## pseudomorphic Si₀.₅Ge₀.₅ layer on the Si(001) substrate, Ge atom (bonded to 2 Si at 2.39 to 2.69 Å and 2 Ge at 2.45 to 2.52 Å; 2.1 Å from the defect's centre; 6.6 Å into the Si0.5Ge0.5 from the interface) at a Ge vacancy (charge -2; 7.8 Å into the Si0.5Ge0.5 from the interface) in a stack
PBEsol ΔSCF on HSE06 geometries results
remark: atoms' shifts narrowly missed their lab check; one small model of the interface
Ge 2p XPS chemical shift relative to the average binding energy inside defect-free Si₀.₅Ge₀.₅: -0.78 eV
initial-state contribution to the Ge 2p core-level shift relative to the mean line position inside defect-free Si₀.₅Ge₀.₅: -0.67 eV
screening contribution to the Ge 2p core-level shift, referenced to the average inside the Si₀.₅Ge₀.₅ without the defect: -0.11 eV

## diamond-cubic Ge (space group Fd-3m), C on Ge's site next to S on Ge's site, at the measured lattice, charge 0, atom: Ge with 1 C at 1.94 Å and 3 Ge at 2.46 to 2.51 Å, 1.9 Å from the defect
HSE06 ΔSCF on r2SCAN geometries results
remark: such values missed their lab check; one k-point can split like atoms by about 0.3 eV
Ge 2p core-level shift relative to the perfect crystal: 0.00 eV

## Al₂O₃-covered Ge(001), Ge atom (bonded to 1 F at 1.77 Å, 1 O at 1.89 Å and 2 Ge at 2.45 to 2.54 Å; bonded to the added F; 0.1 Å into the amorphous Al2O3 from the interface) at a Ge dangling bond (backed by three Ge) with added F (charge 0; 0.4 Å into the amorphous Al2O3 from the interface) in a stack
HSE06 ΔSCF results
remark: atoms' shifts narrowly missed their lab check; one small model of the interface; the defect has rebonded away from its first site
Ge 2p core-level shift relative to the same atom in the defect-free structure: 0.82 eV